Computed values

Zr4SeS (space group C2/m) by r2SCAN => excess enthalpy over a mechanical mixture of P63/mmc Zr₂S and P63/mmc Zr₂Se 10.39 meV/atom